Formula	System	Method	Remark	e²qQ/h for ²⁵Mg [MHz]	Voronoi spin population of the atom [electrons]
rock-salt MgO	H interstitial defect adjacent to a H interstitial defect, charge +1, spin 1/2, about D2h symmetry, nucleus: Mg with 6 O at 2.03 to 2.14 Å, 2.03 Å from the atom with the most spin, mean of 4 alike	DD-PBE0 on HSE06 geometries	this charge is never the stable one	-3.58	0.005